Computed values

MACE-MPA-0 (machine-learned potential) gives Co1 Ni3 Si8 (Pm-3m) (-2.25% axial strain in the [110] direction) a mean atomic volume of 13.2 Å^3/atom.